Task: estimate the HSE result for Ba$_2$BiH$_2$Mg$_2$Sb (P4mm) (superlattice with 1/1 periodicity).
Answer: electron effective mass 0.32 electron masses